Simulation summary

When TiMo$_2$CN$_2$ (space group P-6m2) is calculated with r²SCAN, the ΔH$_f$ is -0.88 eV/atom.
When zinc-blende GaAs (space group F-43m) (+0.75% shear strain between [110] and [001]) is calculated with mBJ+SOC, the hole conductivity effective mass (directional harmonic mean) is 0.193 m_0. When unstrained GaAs (F-43m) is measured, the hole mass is 0.5 m_e (298 K).